DFT results

## Ir3RhBa2 (Pmna)
r2SCAN results
magnetic moment per atom: 0.19 μB per atom

## Al3NiReLi (P4mm)
r2SCAN+rVV10 results
crystal density: 6.86 g/cm³
formation energy with respect to competing phases: 159 meV atom⁻¹
atomisation energy per atom: 4.56 eV per atom
DOS at EF: 0.39 per eV per atom